Computed values

Calculations on the step ZnCl(ad) + H(ad) → HCl(ad) + Zn(ad) on the Rh (111) facet with RPBE//rev-vdW-DF2 (remark: no saddle, and the path may rise further) yield an energy barrier of the proposed pathway from the isolated adsorbed reactants of 1.58 eV.
Calculations on the reaction Ru(EtCp)(dmpd)* + O* → Ru(cyclo[C(CHCH3)CHCHCHCH])(dmpd)* + OH* on Ru(0001) precovered with 5.0 O per nm² (1.59 nm² cell, dmpd: 2,4-dimethylpentadienyl) with optB88-vdW//rev-vdW-DF2 (remark: the same calculation in rev-vdW-DF2 missed its lab check on clean surfaces' barriers; no saddle, and the path may rise further) yield an energy barrier of the proposed pathway from the isolated adsorbed reactants of 1.51 eV.
With optB88-vdW//rev-vdW-DF2, we obtain for the step MoCl$_{4}$* + H* → MoCl$_{3}$* + HCl* on Mo(110) with a preadsorbed H coverage of 5.3 nm⁻² (1.12 nm² surface supercell) (remark: the same calculation in rev-vdW-DF2 missed its lab check on clean surfaces' barriers; it may split as it lands; no saddle, and the path may rise further) an energy barrier of the proposed pathway from the isolated adsorbed reactants of 2.62 eV.
Calculations on the Langmuir–Hinshelwood reaction between Mo(NH)Br$_{2}$* and H* giving Mo(NH)Br* and HBr* on Mo/N-terminated beta-Mo$_{2}$N(001) with RPBE//rev-vdW-DF2 (remark: close to its periodic image, so may depend on the cell's size; probably too high; no saddle, and the path may rise further) yield an energy barrier of the proposed pathway from the isolated adsorbed reactants of 2.09 eV.
With RPBE//rev-vdW-DF2, we obtain for the reaction TiNI* + H* → TiN* + HI* on N/Ti-terminated TiN(100) (remark: no saddle, and the path may rise further; the top lies below the separated reactants or products) an energy barrier of the proposed pathway from the isolated adsorbed reactants of 2.18 eV.
With rev-vdW-DF2, we obtain for the reaction TiBr* + H* → Ti* + HBr* on Si-terminated TiSi(210) (axes b < c < a) (remark: this method missed its lab check; no saddle, and the path may rise further) an energy barrier of the proposed pathway from the isolated adsorbed reactants of 2.45 eV.
With rev-vdW-DF2, we obtain for the adsorbate reaction H$_{2}$* + F* ⟶ HF* + H* on the (111) surface of iridium (remark: this method missed its lab check; a stray imaginary mode, so a lower structure may lie near; no saddle was found on the path) an energy barrier of the proposed pathway from the isolated adsorbed reactants of 0.00 eV.
Calculations on the adsorbate reaction HI* + O* ⟶ OH* + I* on the (0001) surface of cobalt with RPBE//rev-vdW-DF2 (remark: no saddle, as the path falls straight to the products) yield an energy barrier of the proposed pathway from the isolated adsorbed reactants of 0.08 eV.